Task: estimate the r2SCAN result for the 193Ir Mössbauer spectrum of ZrRhIrGa (I-4m2).
Answer: quadrupole splitting (Ir) 1.42 mm/s, field gradient Vzz (Ir) 9.19 ×10²¹ V/m² and field gradient's asymmetry (Ir) 0.00

Q: What does r2SCAN give for the 197Au Mössbauer spectrum of Y3Mg3CuAgAu (P-6)?
A: The quadrupole splitting (Au) is 1.91 mm/s, the field gradient Vzz (Au) is 18.1 ×10²¹ V/m² and the field gradient's asymmetry (Au) is 0.00.

Task: estimate the r2SCAN result for the 193Ir Mössbauer effect in Mg4Ir (I4/m, no. 87).
Answer: quadrupole splitting (Ir) 0.70 mm/s, field gradient Vzz (Ir) 4.54 ×10²¹ V/m² and field gradient's asymmetry (Ir) 0.00

Task: estimate the r2SCAN result for the 193Ir Mössbauer spectrum of Ti2Ni2IrPdAl2 (P-4m2).
Answer: quadrupole splitting (Ir) -0.14 mm/s, field gradient Vzz (Ir) -0.90 ×10²¹ V/m² and field gradient's asymmetry (Ir) 0.32

Task: estimate the r2SCAN result for the 197Au Mössbauer effect in La5Ir2Au2 (Cmce, no. 64).
Answer: quadrupole splitting (Au) 0.65 mm/s, field gradient Vzz (Au) 5.72 ×10²¹ V/m² and field gradient's asymmetry (Au) 0.66

Q: What does r2SCAN give for the 197Au Mössbauer effect in KAu4Sn2 (I-4c2, no. 120)?
A: The quadrupole splitting (Au) is -1.81 mm/s, the field gradient Vzz (Au) is -15.5 ×10²¹ V/m² and the field gradient's asymmetry (Au) is 0.80.

Task: estimate the r2SCAN+rVV10 result for the 197Au Mössbauer effect in Cs3KAu2Bi2 (Pm, no. 6).
Answer: quadrupole splitting (Au) -4.92 mm/s, field gradient Vzz (Au) -46.1 ×10²¹ V/m² and field gradient's asymmetry (Au) 0.16

Q: What does r2SCAN give for the 197Au Mössbauer effect in PtAu2Al6 (Immm, no. 71)?
A: The quadrupole splitting (Au) is 0.10 mm/s, the field gradient Vzz (Au) is 0.91 ×10²¹ V/m² and the field gradient's asymmetry (Au) is 0.37.

Q: What does r2SCAN+rVV10 give for the 197Au Mössbauer effect in AuBi2Te (R-3m, no. 166)?
A: The quadrupole splitting (Au) is 0.53 mm/s, the field gradient Vzz (Au) is 4.97 ×10²¹ V/m² and the field gradient's asymmetry (Au) is 0.00.

Q: What does r2SCAN give for the 197Au Mössbauer effect in BaMg2AuGe (I4mm, no. 107)?
A: The quadrupole splitting (Au) is -2.01 mm/s, the field gradient Vzz (Au) is -18.9 ×10²¹ V/m² and the field gradient's asymmetry (Au) is 0.00.

Task: estimate the r2SCAN result for the 197Au Mössbauer effect in LaAgAuGe2 (I-4m2, no. 119).
Answer: quadrupole splitting (Au) -0.91 mm/s, field gradient Vzz (Au) -8.58 ×10²¹ V/m² and field gradient's asymmetry (Au) 0.00

Task: estimate the r2SCAN result for the 197Au Mössbauer effect in PtAg2Au (C2/m, no. 12).
Answer: quadrupole splitting (Au) 1.44 mm/s, field gradient Vzz (Au) 12.6 ×10²¹ V/m² and field gradient's asymmetry (Au) 0.69

Q: What does r2SCAN give for the 197Au Mössbauer spectrum of MnAuSe2 (R-3m)?
A: The quadrupole splitting (Au) is -4.34 mm/s, the field gradient Vzz (Au) is -40.9 ×10²¹ V/m² and the field gradient's asymmetry (Au) is 0.00.

Q: What does r2SCAN give for the 197Au Mössbauer effect in Ti2AuSi2 (P4/mbm, no. 127)?
A: The quadrupole splitting (Au) is -0.46 mm/s, the field gradient Vzz (Au) is -4.36 ×10²¹ V/m² and the field gradient's asymmetry (Au) is 0.00.

Q: What does r2SCAN give for the 193Ir Mössbauer effect in Y2IrPd3Ge4 (P4mm, no. 99)?
A: The quadrupole splitting (Ir) is 0.30 mm/s, the field gradient Vzz (Ir) is 1.97 ×10²¹ V/m² and the field gradient's asymmetry (Ir) is 0.00.

Task: estimate the r2SCAN result for the 197Au Mössbauer effect in HfPdAu (P4/nmm, no. 129).
Answer: quadrupole splitting (Au) -2.12 mm/s, field gradient Vzz (Au) -20.0 ×10²¹ V/m² and field gradient's asymmetry (Au) 0.00

Task: estimate the r2SCAN+rVV10 result for the 197Au Mössbauer spectrum of CsCeAuS3 (P21/m).
Answer: quadrupole splitting (Au) -2.95 mm/s, field gradient Vzz (Au) -27.3 ×10²¹ V/m² and field gradient's asymmetry (Au) 0.32

Task: estimate the r2SCAN result for the 193Ir Mössbauer spectrum of Zr2Ni2IrPtAl2 (P-4m2).
Answer: quadrupole splitting (Ir) 0.12 mm/s, field gradient Vzz (Ir) 0.71 ×10²¹ V/m² and field gradient's asymmetry (Ir) 0.77

Task: estimate the r2SCAN result for the 197Au Mössbauer spectrum of BaRuAuP (P4/nmm).
Answer: quadrupole splitting (Au) 4.63 mm/s, field gradient Vzz (Au) 43.6 ×10²¹ V/m² and field gradient's asymmetry (Au) 0.00

Task: estimate the r2SCAN result for the 193Ir Mössbauer effect in Ca2Co2RhIr2B4 (Fmmm, no. 69).
Answer: quadrupole splitting (Ir) 6.09 mm/s, field gradient Vzz (Ir) 38.6 ×10²¹ V/m² and field gradient's asymmetry (Ir) 0.38

Q: What does r2SCAN give for the 197Au Mössbauer effect in Rh3AuB (R-3m, no. 166)?
A: The quadrupole splitting (Au) is 0.88 mm/s, the field gradient Vzz (Au) is 8.29 ×10²¹ V/m² and the field gradient's asymmetry (Au) is 0.00.

Task: estimate the r2SCAN result for the 197Au Mössbauer effect in La2Pd3AuGe4 (P-4m2, no. 115).
Answer: quadrupole splitting (Au) -0.51 mm/s, field gradient Vzz (Au) -4.82 ×10²¹ V/m² and field gradient's asymmetry (Au) 0.00

Task: estimate the r2SCAN+rVV10 result for the 197Au Mössbauer effect in LiBaAuSe2 (Cmme, no. 67).
Answer: quadrupole splitting (Au) -4.91 mm/s, field gradient Vzz (Au) -42.4 ×10²¹ V/m² and field gradient's asymmetry (Au) 0.75

Task: estimate the r2SCAN result for the 197Au Mössbauer effect in Rh6AuZn5 (Immm, no. 71).
Answer: quadrupole splitting (Au) -0.53 mm/s, field gradient Vzz (Au) -5.00 ×10²¹ V/m² and field gradient's asymmetry (Au) 0.17